DFT results

Q: What does N12 give for Al-site Cd in AlCo2Ir2Ti2Mg (space group P-4m2) (substituted fraction x = 1/4)?
A: The average DOS within approximately ±0.4 eV of the Fermi level is 0.474 states/eV per atom, the degree of spin polarisation around EF is 34.28 %, the M_tot per cell is 2.999 μB and the largest atomic spin magnetic moment is 0.495 μB.

Q: What does SG4 give for a neutral Al vacancy in Mg3CuAl3Ge2 (space group P31m) (27-atom cell)?
A: The average DOS within approximately ±0.4 eV of the Fermi level is 0.285 states/eV per atom.